* Ge(001)-(2×1):Cl surface, apart from the reacting sites, reaction GeCl4(g) → GeCl3* + Cl* (dissociative adsorption) at the two atoms of one dimer (bare Ge and bare Ge), cell cross-section 2.56 nm² parallel to the surface: rev-vdW-DF2//r2SCAN+rVV10 (remark: r2SCAN+rVV10 missed its lab check on barriers) activation barrier relative to the adsorbed state 0.54 eV, relative energy of the transition state (zero = separated reactants) -0.08 eV, reverse reaction barrier 1.41 eV, effective energy barrier (largest climb from any state to any later state on the path) 0.54 eV
* NH2/NH-terminated β-Si3N4(0001) (6.0 NH2/nm², 6.0 NH/nm²), etch step (*N)SiF3 + H2S(g) → *NH + SiF3(SH)(g) (H2S breaking the last Si-N back bond; once the site has reacted with 2 HF; the site also has a dative bond), computational cell spanning 1.50 nm² in the surface plane: HSE06-D3(BJ)//r2SCAN+rVV10 with a CCSD(T) cluster correction (remark: r2SCAN+rVV10 missed its lab check on barriers; other bonds change too; the reference surface relaxed to a lower form) activation barrier relative to the adsorbed reactants 1.42 eV, transition state energy E_TS referenced to the free reactants 1.07 eV, reverse barrier height measured from the adsorbed product state 1.47 eV, overall activation barrier including desorption (largest uphill energy difference from any state to a later one) 1.42 eV
* amorphous SiO2 with 4.1 × 10¹⁴ F atoms/cm², etch step (*O)2SiF2 + HF(g) + H2O(g) → (*O)SiF3 + *OH + H2O(g) (HF breaking the Si-O back bond, with H2O as the proton's relay; once the site has reacted with 1 HF), Si site with initial bond lengths Si-F 1.56, 1.57 Å and Si-O 1.60, 1.60 Å, breaking the 1.60 Å bond, 1.45 nm² cell: HSE06-D3(BJ)//r2SCAN+rVV10 with a ωB97M-V cluster correction (remark: r2SCAN+rVV10 missed its lab check on barriers; a barrierless path may exist; a higher saddle may lie on the way; one patch of a glass that a learned potential made; one site of one small amorphous model; the saddle covers only a later part of the step; the surface is metastable, as it has a lower form) activation barrier relative to the adsorbed reactants 0.21 eV, transition state energy E_TS referenced to the free reactants -0.67 eV, overall activation barrier including desorption (largest uphill energy difference from any state to a later one) 0.50 eV
* α-Al2O3(0001) hydroxylated to 15.3 bridging OH/nm², reaction O-H* + O-Al(acac)2* → (O)2Al(acac)* + Hacac (later ligand exchange; following O-H* + Al(acac)3 → O-Al(acac)2* + Hacac; the grafted Al is bonded to one O and two OH of the surface), calculated in a cell of 1.37 square nanometers: r2SCAN+rVV10 (remark: this method missed its lab check on barriers) E_a 0.62 eV, E_a,rev (from adsorbed products) 0.19 eV
* (111) face of silicon capped with hydrogen atoms, reaction Ge2H6(g) + H* → GeH3* + GeH4(g) (exchange with a surface group; the molecule's Ge atom gives one of its own H atoms to the leaving group, and takes the surface's) at a surface Si atom, cell cross-section 1.15 nm² parallel to the surface: RPBE//r2SCAN+rVV10 (remark: not checked against measurements; the saddle covers only part of the step) ΔE‡ (largest minimum-to-saddle-point energy rise) 1.47 eV, reverse activation energy, taken as the largest rise from a minimum to a saddle point 1.42 eV
* monoclinic ZrO2(-111) with a bridging hydroxyl coverage of 4.5 OH/nm², reaction O-H* + Ta(NtBu)(NEt2)3 → O-Ta(NtBu)(NEt2)2* + HNEt2 (first ligand exchange), cell cross-section 1.33 nm² parallel to the surface: rev-vdW-DF2//r2SCAN+rVV10 (remark: r2SCAN+rVV10 missed its lab check on barriers; a barrierless path may exist) activation barrier relative to the adsorbed state 0.01 eV, relative energy of the transition state (zero = separated reactants) -1.01 eV, activation energy of the reverse reaction starting from the adsorbed products 1.11 eV, overall barrier height, largest energy difference between any state and a later, higher one, counting desorption 0.28 eV
* chlorinated monoclinic HfO2(-111) surface at a Cl coverage of 9.2 nm⁻², ligand transfer Cl* + Htfac → tfac* + HCl (tfac = trifluoroacetylacetonate), which hands tfac to a top Hf atom (originally bonded to 4 O and 3 Cl), simulation cell with a 1.31 nm² cross-section parallel to the surface: rev-vdW-DF2//r2SCAN+rVV10 (remark: r2SCAN+rVV10 missed its lab check on barriers; a higher saddle may lie on the way; a lower path may exist; includes the strain of a crowded layer) activation barrier relative to the adsorbed state 1.36 eV, apparent activation barrier relative to the separated reactants 0.90 eV, maximum energy climb along the path through desorption, from any state to a later one 1.36 eV